First-principles data

r²SCAN predicts that TiSrSi₂O₇ (Cmcm) has a formation energy per atom of -3.22 eV/atom.